Calculated properties

Crystal & Space group & Theory & Result \\
\hline
C13H11N & Pc & r2SCAN+rVV10 & density-of-states mass of conduction electrons 5.5 m0; conduction-band effective DOS at room temperature 3.2e+20 cm^-3; energy offset of the second conduction band from the first 0.00 eV; effective hole mass 1.9 m0; hole density-of-states effective mass 2.0 m0; Nv at room temperature 7e+19 cm^-3 \\
SrLa5F17 & P1, no. 1 & r²SCAN & density-of-states mass of conduction electrons 36 m0; conduction-band effective DOS at room temperature 5.4e+21 cm^-3; energy offset of the second conduction band from the first 0.02 eV; effective hole mass 4.5 m0; hole density-of-states effective mass 5.8 m0; Nv at room temperature 3.5e+20 cm^-3 \\
KNa5P2 & Immm & r2SCAN+rVV10 & density-of-states mass of conduction electrons 0.13 m0; conduction-band effective DOS at room temperature 1.2e+18 cm^-3; energy offset of the second conduction band from the first 1.00 eV; effective hole mass 1.1 m0; hole density-of-states effective mass 3.4 m0; Nv at room temperature 1.6e+20 cm^-3 \\
FeZrBr7 & Pc, no. 7 & r2SCAN+U+rVV10 & density-of-states mass of conduction electrons 14 m0; conduction-band effective DOS at room temperature 1.3e+21 cm^-3; energy separation to the next conduction band of the same spin 0.00 eV; effective hole mass 15 m0; hole density-of-states effective mass 12 m0; Nv at room temperature 9.8e+20 cm^-3 \\
NaLi2UCl6 & R3, no. 146 & r2SCAN+U & density-of-states mass of conduction electrons 19 m0; conduction-band effective DOS at room temperature 2.2e+21 cm^-3; energy separation to the next conduction band of the same spin 0.00 eV; opposite-spin CB edge relative to the overall CB minimum 0.59 eV; hole density-of-states effective mass 34 m0; Nv at room temperature 5e+21 cm^-3 \\
RbLiMnSe2 & I-4m2 & r2SCAN+rVV10 & density-of-states mass of conduction electrons 1.7 m0; conduction-band effective DOS at room temperature 5.4e+19 cm^-3; energy separation to the next conduction band of the same spin 0.04 eV; effective hole mass 1.0 m0; hole density-of-states effective mass 1.0 m0; Nv at room temperature 2.6e+19 cm^-3 \\
RbH2AsO3Se & Cm, no. 8 & r²SCAN & density-of-states mass of conduction electrons 0.58 m0; conduction-band effective DOS at room temperature 1.1e+19 cm^-3; energy offset of the second conduction band from the first 2.39 eV; effective hole mass 4.8 m0; hole density-of-states effective mass 10 m0; Nv at room temperature 8.3e+20 cm^-3 \\
LiCmW2O8 & P-1, no. 2 & r²SCAN & density-of-states mass of conduction electrons 9.3 m0; conduction-band effective DOS at room temperature 7.1e+20 cm^-3; energy separation to the next conduction band of the same spin 0.25 eV; effective hole mass 3.5 m0; hole density-of-states effective mass 6.9 m0; Nv at room temperature 4.6e+20 cm^-3 \\
RaCuCmS3 & Cmcm & r2SCAN+rVV10 & density-of-states mass of conduction electrons 0.62 m0; conduction-band effective DOS at room temperature 1.2e+19 cm^-3; energy separation to the next conduction band of the same spin 0.51 eV; effective hole mass 1.3 m0; hole density-of-states effective mass 1.4 m0; Nv at room temperature 4.3e+19 cm^-3 \\
Cs2RbHgH5 & I4/mcm & r²SCAN & density-of-states mass of conduction electrons 0.51 m0; conduction-band effective DOS at room temperature 9.2e+18 cm^-3; energy offset of the second conduction band from the first 0.19 eV; effective hole mass 1.0 m0; hole density-of-states effective mass 1.0 m0; Nv at room temperature 2.6e+19 cm^-3 \\
K2LiTl3Cl6 & C2/m & r2SCAN+rVV10 & density-of-states mass of conduction electrons 0.85 m0; conduction-band effective DOS at room temperature 2e+19 cm^-3; energy offset of the second conduction band from the first 0.47 eV; effective hole mass 1.6 m0; hole density-of-states effective mass 2.4 m0; Nv at room temperature 9.1e+19 cm^-3 \\
La4SiO8 & Pnma, no. 62 & r²SCAN & density-of-states mass of conduction electrons 7.8 m0; conduction-band effective DOS at room temperature 5.5e+20 cm^-3; energy offset of the second conduction band from the first 0.00 eV; effective hole mass 2.9 m0; hole density-of-states effective mass 7.0 m0; Nv at room temperature 4.6e+20 cm^-3 \\